Calculated properties

When hexagonal TaB2(0001) on orthorhombic YFeO3(110) is calculated with r²SCAN+rVV10 (remark: this method failed a lab check: work of separation), the ideal work of separation is 2.73 J/m^2. We ran r²SCAN+rVV10 with HSE06 band edges on Pnma SnS(100) on Cmcm BaCu4S3(011) and found that its VBO (SnS − BaCu4S3) is 0.00199 eV and its CBO (SnS − BaCu4S3) is 0.364 eV. When C2/m Ni3Sn4(001) on Pmc21 ScAlN2(110) [wurtzite (10-10)] is calculated with r²SCAN+rVV10 with HSE06 band edges (remark: this method failed a lab check: a barrier's change between two metals on one substrate), the barrier height Φ_Bn is 2.00 eV and the barrier height Φ_Bp is 2.21 eV. We ran DFT (r2SCAN) on the amorphous ZrO2/ScTa interface (remark: a learned potential made the glass) and found that its Φ_m,vac (separated metal slab) is 3.21 eV and its unrelaxed interfacial separation energy per unit area is 4.66 J/m^2. We ran r²SCAN+rVV10 with HSE06 band edges on R32 Ni3S2(10-11) on Fm-3m LaN(100) (remark: this method failed a lab check: a barrier's change between two metals on one substrate) and found that its barrier height Φ_Bn is -0.0250 eV and its barrier height Φ_Bp is 0.667 eV. We ran r²SCAN+rVV10 on Fm-3m RbBr(110) on P21/c TaON(100) and found that its ideal work of separation is 0.530 J/m^2, its shortest distance across the interface is 2.83 Å and its potential step due to the interface dipole is -1.48 eV. We ran HSE06+SOC on Al0.625Ga0.375As/Ge on Ge(110) (remark: this method failed a lab check: barrier for electrons) and found that its CBO (Ge − Al0.625Ga0.375As) is -0.239 eV. We ran r²SCAN+rVV10 with HSE06 band edges on Pnma Ca2Sn(100) on Fm-3m Na2S(111) and found that its VBO (Ca2Sn − Na2S) is 3.77 eV and its CBO (Ca2Sn − Na2S) is 0.563 eV. When orthorhombic GeAsSe(001) on cubic Lu2O3(100) is calculated with r²SCAN+rVV10, the ideal work of separation is 0.895 J/m^2, the shortest distance across the interface is 1.81 Å and the potential step due to the interface dipole is 0.949 eV. We ran r²SCAN+rVV10 on cubic Ag(111) on rhombohedral RbHoSe2(10-14) and found that its shortest distance across the interface is 2.78 Å and its potential step due to the interface dipole is 1.48 eV. When cubic LaTe(100) on trigonal Sm2O2S(0001) is calculated with r²SCAN+rVV10, the shortest distance across the interface is 2.27 Å and the potential step due to the interface dipole is 0.100 eV. When tetragonal Sn(110) on rhombohedral NaScO2(10-14), coincidence cell 2 is calculated with r²SCAN+rVV10, the shortest distance across the interface is 2.25 Å and the potential step due to the interface dipole is 1.48 eV. We ran r²SCAN+rVV10 on tetragonal IrO2(100) on orthorhombic Y3TaO7(100) (remark: this method failed a lab check: work of separation) and found that its ideal work of separation is 1.29 J/m^2. We ran r²SCAN+rVV10 on cubic Fe3Si(100) on tetragonal PbTiO3(100) and found that its shortest distance across the interface is 1.90 Å and its potential step due to the interface dipole is 0.0245 eV. When cubic RbF(100) on top of orthorhombic AlInN2(100) [wurtzite (11-20)] is calculated with r²SCAN+rVV10 with HSE06 band edges, the VBO (RbF − AlInN2) is -6.30 eV and the CBO (RbF − AlInN2) is -1.07 eV. When tetragonal SnO(001) on top of hexagonal ZnO(11-20) is calculated with r²SCAN+rVV10 with HSE06 band edges, the VBO (SnO − ZnO) is 1.67 eV and the CBO (SnO − ZnO) is -0.614 eV. We ran r²SCAN+rVV10 on cubic Nb(110) on cubic ZnAl2O4(110) (remark: this method failed a lab check: work of separation) and found that its ideal work of separation is 2.30 J/m^2. We ran r²SCAN+rVV10 with HSE06 band edges on rhombohedral Ga2O3(01-12) on top of cubic MgS(100) and found that its VBO (Ga2O3 − MgS) is -1.34 eV and its CBO (Ga2O3 − MgS) is -0.542 eV. When a film of orthorhombic TiSi(001) on cubic Na2O(110) is calculated with r²SCAN+rVV10 with HSE06 band edges (remark: this method failed a lab check: a barrier's change between two metals on one substrate), the barrier height Φ_Bn is 0.485 eV and the barrier height Φ_Bp is 3.11 eV. We ran r²SCAN+rVV10 with HSE06 band edges on a film of monoclinic HfTe3(001) on monoclinic GaTe(20-1) (remark: this method failed a lab check: a barrier's change between two metals on one substrate) and found that its barrier height Φ_Bn is 1.45 eV and its barrier height Φ_Bp is 0.204 eV. We ran r²SCAN+rVV10 on hexagonal Ti(0001) on monoclinic La2SiO5(100) (remark: this method failed a lab check: work of separation) and found that its ideal work of separation is 1.81 J/m^2. We ran r²SCAN+rVV10 with HSE06 band edges on tetragonal Ba2SnO4(001) on top of tetragonal TbPO4(110) (remark: 4f levels left out) and found that its VBO (Ba2SnO4 − TbPO4) is 1.43 eV and its CBO (Ba2SnO4 − TbPO4) is -2.06 eV. We ran r²SCAN+rVV10 with HSE06 band edges on cubic BaO(100) on top of tetragonal Sr2ZnN2(110), coincidence cell 3 and found that its VBO (BaO − Sr2ZnN2) is -1.37 eV and its CBO (BaO − Sr2ZnN2) is 0.240 eV. We ran r²SCAN+rVV10 with HSE06 band edges on hexagonal CdSe(11-20) on top of tetragonal ZrO2(001) and found that its VBO (CdSe − ZrO2) is 2.39 eV and its CBO (CdSe − ZrO2) is -1.84 eV.